First-principles data

A neutral Nb interstitial in Mg2Nb2O7 (P-1) (44-atom cell) was studied in DD-RSH-CAM, where its calculated largest gap near E$_{F}$ equals 3.064 eV, its calculated gap between the highest occupied and lowest unoccupied levels equals 2.749 eV, its total magnetic moment per cell equals 1 μ_B and its maximum spin magnetic moment on a single atom equals 0.605 μ_B.
Within GGA-PBEsol, a Ba$_{2}$MnB$_{2}$O$_{6}$(100) slab (#12) (12.5 Å film) (remark: not the ground state) is found to have a magnetic moment of 0.45 μB per atom.
Within MACE-MPA-0 (machine-learned potential), IrNi$_{2}$Sb$_{6}$ (#162) is found to have an elastic stiffness constant C$_{44}$ of 66.05 GPa, a ν$_{VRH}$ of 0.289, an aggregate compressional wave velocity V$_{P}$ of 4.371 km/s, a polycrystalline transverse sound velocity of 2.381 km/s and a Debye temperature Θ$_{D}$ from the average sound velocity of 280.8 K.
A neutral Al-on-Mo antisite in MoCuAl$_{2}$ (#65) (32-atom cell) was studied in GGA-PBEsol, where its electronic density of states near the Fermi level (within about 0.4 eV) equals 0.391 states/eV per atom.